- Cs2GeTe3 (C2/m), (11-2) surface plane: r²SCAN+rVV10 γ_surf 0.2 J m-2
- BiCs3Te3 (Pnma), (001) surface plane: r²SCAN+rVV10 γ_surf 0.2 J m-2
- Mg2YSi2 (P4/mmm), (111) surface plane: r²SCAN γ_surf 0.9 J m-2
- Nb3YO6 (P6322), (0001) surface plane: r²SCAN γ_surf 1.7 J m-2
- GaSiAsSe (R3m), (11-20) surface plane: r²SCAN+rVV10 γ_surf 1.1 J m-2
- Re5WTi2 (R-3m), (01-15) surface plane: r²SCAN γ_surf 3.4 J m-2
- trifluorosulfonium tetrafluoroborate (Cmc21), (110) surface plane: r²SCAN+rVV10 γ_surf 0.2 J m-2
- Mo2TiC2 (Cmcm), (023) surface plane: r²SCAN γ_surf 2.3 J m-2
- Ta3Ge (Cmcm), (113) surface: r²SCAN γ_surf 2.6 J m-2
- InAsTe (Pnma), (001) surface: r²SCAN+rVV10 γ_surf 0.2 J m-2
- silicon(IV) oxide (P212121), (010) surface plane: r²SCAN γ_surf 2.0 J m-2; vs expt.: SiO2 (amorphous): mean surface energy = 0.26 J/m² (siloxane (Si-O-Si) surface)
- ZnTlRbSiTe4 (C2/c), (110) surface plane: r²SCAN γ_surf 0.1 J m-2
- Al5BiSb4 (R3m), (11-23) surface: r²SCAN+rVV10 γ_surf 0.8 J m-2
- ordered In0.5Al0.5Te (R3m), (01-18) surface plane: r²SCAN (remark: may be polar) γ_surf 0.3 J m-2
- Mo2ZrN4 (Cc), (100) surface plane: r²SCAN (remark: may be polar) γ_surf 2.6 J m-2
- rubidium hexafluoroplatinate(IV) (P-3m1), (0001) surface plane: r²SCAN γ_surf 0.1 J m-2